Within r2SCAN+rVV10 on rev-vdW-DF2 geometries, an ordered monolayer of the carboxylic acid C12H24O3 (R-COOH → RCOO* + ½ H2, R = 11-hydroxyundecyl) on bare Pt(111) substrate (remark: this kind of calculation missed its lab check) is found to have a packing density with the lowest energy per molecule (out of 3.75, 4.28 and 5) of 4.28 molecules/nm².